formula; case; functional; remark; result
bilayer with Mo₀.₂₅W₀.₇₅Te₂ on top of HfS₂; -; r²SCAN+rVV10 with HSE06 band edges; unreliable, as it has next to no gap; conduction band offset ΔE_c (positive if lower in HfS₂) 1.150 eV
Rh contact on Ga₂AsP(001); -; r²SCAN with HSE06 band edges; "this method failed a lab check: a barrier's change between two contacts on one III–V crystal; this method failed a lab check: a barrier's change between two nitrides or other such compounds on Si or Ge"; "barrier height Φ_Bn 1.17 eV; barrier height Φ_Bp 0.64 eV"
Sb in place of Ge at the interface of NiGe(010) on Ge(001); 1.55×10¹⁴ per cm²; r²SCAN; "the Fermi level reaches a band edge; a lone dopant may differ; an idealized interface; this method failed its lab check"; Δφ_Bn, doped minus clean interface -0.15 eV
Ir(111) on LiTaO3(10−10) (lithium niobate structure); -; r²SCAN+rVV10; -; metal–substrate distance 2.09 angstrom
largely disordered Lu₃W in contact with HfSiO₄, with 7 O/nm² at the interface; -; r²SCAN with HSE06 band edges; "a learned potential made the glass; doubtful"; barrier height Φ_Bp 5.198 eV
Th₃N₄(0001) covered by PrBr₃(101̄0); -; r²SCAN+rVV10; -; "separation work 0.24 J/m²; shortest interfacial contact distance 3.08 angstrom; interface dipole potential step ΔV -0.16 eV"
LaCuO₂(011̄2)/InGaSb₂(001) [zincblende (100)] heterojunction; -; r²SCAN+rVV10 with HSE06 band edges; -; "valence band offset ΔE_v (positive if lower in InGaSb₂) -2.53 eV; conduction band offset ΔE_c (positive if lower in InGaSb₂) 1.17 eV"
Imma BaAg2(011) on C2/m Pt3Si(11-1); -; r²SCAN+rVV10; -; "separation work 2.12 J/m²; shortest interfacial contact distance 2.71 angstrom; CPD -3.03 eV"
P4/nmm PrOBr(001) on P3121 BaZnO2(01-12); -; r²SCAN+rVV10 with HSE06 band edges; 4f levels left out; "valence band offset ΔE_v (positive if lower in BaZnO₂) -0.33 eV; conduction band offset ΔE_c (positive if lower in BaZnO₂) 1.07 eV"
Sb(0001) on MoSi2(101) (molybdenum disilicide structure); -; r²SCAN+rVV10; -; "ideal work of separation (W_sep) 0.93 J/m²; contact angle θ 0 deg; metal–substrate distance 2.13 angstrom"
interfacial Te occupying the As site at the Pt(001)/GaAs(001) contact; 1.56×10¹⁴ cm⁻²; HSE; "a lone dopant may differ; an idealized interface; the same calculation in r2SCAN failed its lab check on Si and Ge"; "Φ_Bn 0.87 eV; p-type Schottky barrier height 0.48 eV"
Zn contact on BP(001); -; r²SCAN; -; interface energy E_int 0.93 J/m²
BiOCl(001) covered by Ir(001); -; r²SCAN+rVV10; -; metal–substrate distance 2.27 angstrom
largely disordered IrTi in contact with HfO₂; -; r²SCAN; a learned potential made the glass; "work function of the separated electrode 3.680 eV; unrelaxed interfacial separation energy per unit area 4.149 J/m²"
amorphous Ga0.6Si0.4O1.03N0.44 on GaN; -; r²SCAN with hybrid band edges; "a learned potential made the glass; this method failed a lab check: barrier for electrons"; conduction band offset ΔE_c (positive if lower in GaN) 1.551 eV
type-B NiSi₂(111)/Si(111) contact with Co dopant on the interfacial Ni site; 1.95×10¹⁴ cm⁻²; HSE; "an idealized interface; the same calculation in r2SCAN failed its lab check"; "segregation energy E_seg from the NiSi₂ interior 0.89 eV; Δφ_Bn, doped minus clean interface 0.16 eV"